{"formula": "ordered W₀.₆Mo₀.₄", "case": "(100) film, slab thickness ca. 13 Å, Miller indices {211} in the underlying cubic lattice, Nb substitution at the outermost W positions", "xc": "DFT (PBE)", "E_vac − E_F [eV]": 3.64}
{"formula": "Ta₃Br₆Cl₂", "case": "sheet", "xc": "DFT-LDA", "remark": "doubtful", "E_vac − E_F [eV]": 4.14}